a single Zr adatom at an A step (with a square microfacet) of Os(0001) | r²SCAN+rVV10 | d(Os)_min at the bottom of the step: 2.67 Å | Bader charge at the foot of the step: 1.47 e | absolute Hirshfeld spin moment at the foot of the step: 0.00 Bohr magnetons